| compound | system | functional | remark | result |
|---|---|---|---|---|
| α-cristobalite SiO2(101) with 4.9 single silanols per nm² | band of the O-H stretch of weakly hydrogen-bonded OH bonded to Si (one mode per cell) at the reacting site before the step O-H* + SiH3(NiPr2) → O-SiH3* + HNiPr2, 1.6 nm² cell | r2SCAN+rVV10 | not checked against measurements | integrated IR absorption intensity per cell, polarised along the surface normal 18 km/mol |
| clean (110) facet of W | reaction MoCl5 → MoCl4* + Cl* at a full inhibitor layer of N,N-dimethylaniline (bound by PhNMe2 → C8H10N* + ½ H2; 2.0 per nm²), less one molecule per cell,, 1.48 nm² cell, gas at 10 Pa | transition-state theory on r2SCAN+rVV10 | not checked against measurements; the product can fall back, so it assumes a further step that takes 1 s; with estimated vibrations | log10(net TOF / s⁻¹) at 250 °C, without competing reactions -0.7; log10(net TOF / s⁻¹) at 400 °C, without competing reactions -0.3; log10(net TOF / s⁻¹) at 550 °C, without competing reactions -0.1 |
| free pair of neutral lithium and selenium atoms | lowest electronic state found, head-on collision, by centre-of-mass energy | scalar-relativistic MP2 | not checked against measurements | apsis of the collision at 1 eV 1.540 Å; apsis of the collision at 3 eV 1.428 Å; apsis of the collision at 10 eV 1.209 Å; apsis of the collision at 30 eV 0.935 Å; apsis of the collision at 100 eV 0.667 Å; apsis of the collision at 300 eV 0.4674 Å |
| reaction MoCl* → Mo* + Cl* on Mo/N-terminated β-Mo2N(001) | - | rev-vdW-DF2 | - | molybdenum-chlorine distance in the activated complex (bond being broken) 3.15 Å; absolute value of the transition-state imaginary frequency, frozen slab 85 cm-1; transition-state net Bader charge of the adsorbate -0.54 e; change in forward activation energy on including zero-point energy -0.01 eV |
| SiHCl2 on Si-terminated Mo3Si(110) | - | rev-vdW-DF2 | this method missed its lab check | formation energy E_f with respect to gaseous HCl, SiH4 and H2 -2.85 eV |
| gaseous CoH(CO) | name: carbonylhydridocobalt | binary-encounter-Bethe (BEB) theory on Hartree-Fock orbitals with an ωB97M-V threshold | not checked against measurements; Hartree-Fock's electronic state may differ from DFT's | total electron-impact ionization cross section at 70 eV 6.38 Å²; total electron-impact ionization cross section at 100 eV 6.46 Å²; total electron-impact ionization cross section at 200 eV 5.66 Å²; total electron-impact ionization cross section at 500 eV 3.73 Å²; total electron-impact ionization cross section at 1000 eV 2.39 Å² |
| surface dissociation step SiCl2F2* + * → SiCl2F* + F* on Ni/Si-terminated NiSi(111) | - | rev-vdW-DF2 | the saddle is mainly another motion than the bond's breaking | silicon-fluorine distance in the activated complex (bond being broken) 1.67 Å; absolute value of the transition-state imaginary frequency, frozen slab 63 cm-1; transition-state net Bader charge of the adsorbate -0.38 e; change in forward activation energy on including zero-point energy -0.03 eV |
| a-Si3N4 slab terminated by NH2 (4.3 nm⁻²) and NH (4.3 nm⁻²) | reaction Ru(tmm)(CO)3 → Ru(tmm)(CO)2* + CO (Ru(tmm)(CO)3 = tricarbonyl(trimethylenemethane)ruthenium) at a full inhibitor layer of HCOOH (bound by HCOOH + NH2* → CHO2* + NH3; 4.3 per nm²), 1.16 nm² cell, gas at 10 Pa | transition-state theory on HSE06-D3(BJ)//r2SCAN+rVV10 | not checked against measurements; its edge-sharing tetrahedra may be unusually reactive; one patch of a glass that a learned potential made; the slab has a lower form; with estimated vibrations | Arrhenius activation energy for product desorption into the gas phase at 250 °C 0.24 eV; lg(k_des/s⁻¹) for gaseous product desorption, T = 250 °C 12.0 |
| gas-phase electron-impact dissociative ionization SiHI + e⁻ → I⁺ + SiH + 2e⁻ | - | B2GP-PLYP-D3(BJ)//ωB97X-D3(BJ) | not checked against measurements | thermochemical onset at 0 K 13.25 eV |
| hydrogen-passivated germanium (110) surface | reaction SiH4(g) + H* → SiH3* + H2(g) (exchange with a surface group; the molecule's Si atom gives one of its own H atoms to the leaving group, and takes the surface's) at a surface Ge atom, 1.36 nm² cell | HSE06-D3(BJ)//r2SCAN+rVV10 | not checked against measurements; a lower path may exist | activation energy with respect to the adsorbed reactant 2.37 eV; ΔE_TS with reactants at infinite separation as reference 2.17 eV; ΔE‡_rev (adsorbed products) 2.56 eV; energetic span of the reaction path, desorption included (largest rise from any state to a later one) 2.37 eV |
| cubic boron nitride | As_{N} center, neutral, 1e20 defects/cm³ | HSE06 (partly with r2SCAN force constants) + T-matrix and Boltzmann transport | the same calculation in r2SCAN missed its lab check | mean phonon-defect scattering rate at 3 THz (force-constant perturbation only) 0.024 ns⁻¹; mean phonon-defect scattering rate at 4 THz (force-constant perturbation only) 0.078 ns⁻¹; mean phonon-defect scattering rate at 6 THz (force-constant perturbation only) 0.45 ns⁻¹; mean phonon-defect scattering rate at 8 THz (force-constant perturbation only) 1.7 ns⁻¹; mean phonon-defect scattering rate at 12 THz (force-constant perturbation only) 12 ns⁻¹; mean phonon-defect scattering rate at 16 THz (force-constant perturbation only) 66 ns⁻¹ |
| low-density non-crystalline InGaZnO4 (mass density 5.53 g/cm³) | Zn atom (bonded to 4 O; 3.90 Å from the defect) at an O vacancy (charge 0; the missing O was bonded to 2 In and 1 Ga; nearest metals Ga at 1.2 Å, In at 1.8 Å, In at 2.6 Å, Ga at 3.3 Å and Zn at 3.6 Å) | HSE06 on r2SCAN geometries | such values missed their lab check; a learned potential made the glass | zinc-67 quadrupolar coupling C_Q 14.7 MHz |